First-principles data

Task: estimate the PBEsol+DMFT result for CrRu2Co in P4/mmm.
Answer: largest lasting magnetic moment of any d shell in the paramagnetic regime 0.602 μ_B and instantaneous d-shell moment (maximum over sites) 2.193 μ_B

Task: estimate the PBEsol+DMFT result for the (100) facet of tetragonal Ga5Mn2Ti in I4/mmm, No. 139 (slab thickness = 3.8 Å).
Answer: largest lasting magnetic moment of any d shell in the paramagnetic regime 3.346 μ_B and instantaneous d-shell moment (maximum over sites) 3.533 μ_B

Task: estimate the PBEsol+DMFT result for a Mg_Mn center (next to 6 Co and 2 Mn) in rhombohedral Co3Mn4 in R-3, No. 148 (on 1 of 16 sublattice sites).
Answer: largest lasting magnetic moment of any d shell in the paramagnetic regime 3.266 μ_B and instantaneous d-shell moment (maximum over sites) 3.490 μ_B

Task: estimate the PBEsol+DMFT result for paramontroseite VO2 in Pnma.
Answer: largest lasting magnetic moment of any d shell in the paramagnetic regime 0.707 μ_B, instantaneous d-shell moment (maximum over sites) 1.587 μ_B and quasiparticle mass renormalization 2.097

Task: estimate the PBEsol+DMFT result for a neutral v_Nb center in cubic Co4IrNb in F-43m, No. 216 (calculated in a cell of 24 atoms).
Answer: largest lasting magnetic moment of any d shell in the paramagnetic regime 0.802 μ_B and instantaneous d-shell moment (maximum over sites) 1.740 μ_B

Task: estimate the PBEsol+DMFT result for L21 CuNi2Sb.
Answer: largest lasting magnetic moment of any d shell in the paramagnetic regime 0.043 μ_B and instantaneous d-shell moment (maximum over sites) 0.919 μ_B

Q: What does PBEsol+DMFT give for the (001) facet of triclinic MnCa2N3 in P-1, No. 2 (slab thickness = 5.8 Å)?
A: The largest lasting magnetic moment of any d shell in the paramagnetic regime is 0.834 μ_B and the instantaneous d-shell moment (maximum over sites) is 1.919 μ_B.

Task: estimate the PBEsol+DMFT result for hexagonal Zn3Nb in P-6m2, No. 187.
Answer: largest lasting magnetic moment of any d shell in the paramagnetic regime 0.183 μ_B, instantaneous d-shell moment (maximum over sites) 1.767 μ_B and quasiparticle mass renormalization 1.105

Task: estimate the PBEsol+DMFT result for a neutral Mn-on-Rb antisite in Rb2Mn3Se4 in Ibam (36-atom cell) (remark: not the ground state).
Answer: largest lasting magnetic moment of any d shell in the paramagnetic regime 4.843 μ_B and instantaneous d-shell moment (maximum over sites) 4.860 μ_B

Q: What does PBEsol+DMFT give for HfTaNb in P4/nmm?
A: The largest lasting magnetic moment of any d shell in the paramagnetic regime is 0.097 μ_B, the instantaneous d-shell moment (maximum over sites) is 1.734 μ_B and the quasiparticle mass renormalization is 1.034.

Q: What does PBEsol+DMFT give for Al2NiO4 spinel?
A: The largest lasting magnetic moment of any d shell in the paramagnetic regime is 1.905 μ_B and the instantaneous d-shell moment (maximum over sites) is 1.930 μ_B.

Task: estimate the PBEsol+DMFT result for the (100) facet of orthorhombic Al2Fe3 in Fdd2, No. 43 (slab thickness = 6.4 Å) (remark: doubtful: the cells may differ in a second way, such as a distortion that only some of them made, so their differences needn't come from the stated change).
Answer: largest lasting magnetic moment of any d shell in the paramagnetic regime 1.682 μ_B, instantaneous d-shell moment (maximum over sites) 2.277 μ_B and quasiparticle mass renormalization 3.221